hybrid DFT (HSE06) gives Ba3SrH4N4 (Imm2) (remark: doubtful: it includes the strain energy of another functional's geometry) an energy of mixing from SrHN and BaHN in the Cmcm structure of 10.68 meV/atom.